DFT-PBEsol run on monoclinic TeSe3O8 (C2) finished: average distance from Te to its 4 nearest neighbors = 2.038 Å, average distance from Se to its 4 nearest neighbors = 1.918 Å
DFT-r2SCAN run on monoclinic Cd4SeTe2S (Pm) finished: average distance from Te to its 4 nearest neighbors = 2.800 Å, average distance from S to its 4 nearest neighbors = 2.612 Å